Al2AsP [P-4m2] was studied in DFT (PBE), where its calculated E_gap equals 1.2 eV.